Simulation summary

[r²SCAN+rVV10] silicon (100) surface in the 2×1 reconstruction with one hydrogen atom at each end of every dimer, etch step (*Si)SiBr3 → *SiBr + SiBr2(g) (SiBr2 leaving; once the site has reacted with 2 HBr), 1.18 nm² surface cell (remark: the saddle may be that of another motion): zero-point correction to the activation barrier = -0.03 eV
[r²SCAN+rVV10] amorphous SiO2 with 1.4 free OH per nm², etch step (*O)3SiF + HF(g) → (*O)2SiF2 + *OH (HF breaking the Si-O back bond, with a neighbouring group of the surface as the proton's relay), at the Si that starts bonded to F at 1.58, O at 1.62, O at 1.64 and O at 1.66 Å, whose 1.62 Å bond breaks, 1.45 nm² cell (remark: one patch of a glass that a learned potential made; one site of one small amorphous model; the surface is metastable, as it has a lower form): ΔZPE‡ (relative to the adsorbed state) = -0.07 eV, zero-point vibrational energy (ZPVE) contribution to the transition state energy relative to isolated reactants = 0.01 eV, ΔE_ZPE of adsorption into the pre-reaction state = 0.08 eV, ΔZPE_rxn (separated reactants → product) = 0.12 eV